Simulation summary

compound & space group & system & theory & calculated energy band gap [eV] \\
\hline
WHf$_{2}$SiO$_{8}$ & P3m1, #156 & at 4 GPa & DFT (PBEsol) & 0.00 \\